Calculated properties

v2-sregTM gives BeMg$_{3}$S$_{4}$ (Cm) (remark: doubtful) a mean electron mass of 0.49 m_e.

HSE06 gives BeHg$_{2}$Te$_{4}$Zn (R3m) (+2.4% biaxial strain in the (10-10) plane, other dimensions held) a computed smallest direct gap of 0.602 eV, an energy relative to the unstrained cell of 11.45 meV/atom and a mean in-plane stress, positive in tension of 2.380 GPa.

HSE06 predicts that TiW2O8 (C2/m) (on the lattice of ZrW2O8) has a computed smallest direct gap of 3.684 eV.

r2SCAN predicts that Ti5Pd (Cmmm) (+2% uniaxial strain along [100]) (remark: without LO-TO splitting) has a top optical phonon of 267 cm-1.